Calculated properties

We ran TASK on Ga vacancy near the interface of coherently strained Al$_{0.25}$Ga$_{0.75}$N on GaN(0001) (6.1 Å deep in Al$_{0.25}$Ga$_{0.75}$N, from interface 2 (N-polar (000-1) GaN against Al$_{0.25}$Ga$_{0.75}$N), 4-fold N coordinated) (remark: one site in one model; the defect moves or rebonds away from this site; includes a wider rearrangement of the stack; a broken-symmetry spin state; the same calculation in HSE06 missed its lab check) and found that its effective correlation energy U for defect charge q = +1 is 0.33 eV.